Calculated properties

AgCl4CsTl2 (No. 63) was studied in r2SCAN+rVV10, where its distance to the next valence band equals 0.12 eV.
Rb2Mg2InBr7 (I4/mmm) was studied in r2SCAN+rVV10, where its distance to the next valence band equals 0.13 eV.
Within r2SCAN+rVV10, C10H7ClN4 (No. 2) is found to have a distance to the next valence band of 0.02 eV.
Within r²SCAN, CN4O2Rb (No. 15) is found to have a distance to the next valence band of 0.00 eV.
Cl6InLiSn2 (No. 146) was studied in r2SCAN+rVV10, where its distance to the next valence band equals 0.68 eV.
I6K2Th (No. 162) was studied in r2SCAN+rVV10, where its distance to the next valence band equals 0.01 eV.
C21H13NOS2 (P-1) was studied in r2SCAN+rVV10, where its distance to the next valence band equals 0.20 eV.
CoI12Tb7 (No. 148) was studied in r2SCAN+rVV10, where its distance to the next valence band equals 0.00 eV.
C10H14FN5O5 (No. 4) was studied in r2SCAN+rVV10, where its distance to the next valence band equals 0.09 eV.
Ti2ON2 (P1) was studied in r²SCAN, where its distance to the next valence band equals 0.01 eV.
Within r²SCAN, pyrochlore indium germanate is found to have a distance to the next valence band of 0.00 eV.
CdO7P2Sr (No. 14) was studied in r²SCAN, where its distance to the next valence band equals 0.00 eV.
Mg2Rb2S3 (No. 12) was studied in r2SCAN+rVV10, where its distance to the next valence band equals 0.41 eV.
Within r2SCAN+rVV10, Sr3ScBi3 (C2/m) is found to have a distance to the next valence band of 0.20 eV.
F4RhTl (No. 15) was studied in r²SCAN, where its distance to the next valence band equals 0.02 eV.
GaO6Sm3 (No. 36) was studied in r²SCAN, where its distance to the next valence band equals 0.13 eV.